{"compound": "Rb2LiBi", "space_group": "Cmcm, orthorhombic", "method": "HSE", "theoretical band gap [eV]": 0.80}
{"compound": "Cd4PbS5", "space_group": "R3m, rhombohedral", "system": "lattice fixed to that of Cd4HgS5", "method": "HSE", "theoretical band gap [eV]": 2.08}
{"compound": "TaMoRu3Co3", "space_group": "P4mm, tetragonal", "method": "WC", "theoretical band gap [eV]": 0.00}
{"compound": "WRu4Al3", "space_group": "I4/mmm, tetragonal", "system": "-2.25% strain applied along the [100] axis", "method": "r2SCAN+D3(BJ)", "theoretical band gap [eV]": 0.00}
{"compound": "CsKPH", "space_group": "P3m1, trigonal", "method": "B1WC", "theoretical band gap [eV]": 1.93}
{"compound": "BaLuAgSe3", "space_group": "Cmcm, orthorhombic", "method": "DD-RSH-CAM", "theoretical band gap [eV]": 2.57}
{"compound": "wolframite InTaO4", "space_group": "P2/c", "system": "-0.5% uniaxial strain along [010]", "method": "TASK", "theoretical band gap [eV]": 4.96}
{"compound": "SnPbSi2Te6", "space_group": "P312, trigonal", "method": "HSEsol", "theoretical band gap [eV]": 0.00}